Computed values

| Compound | Theory | Result |
|---|---|---|
| Fm-3m Li2Se(110) on I23 Bi12GeO20(110) | r²SCAN+rVV10 with HSE06 band edges | valence offset (film less substrate) 0.940 eV; conduction offset (film less substrate) 1.25 eV |
| PbSe (100)/HfS2 (0001) interface | r²SCAN+rVV10 | work of separation 0.355 J/m²; shortest distance across 3.39 Å; interface dipole -0.572 eV |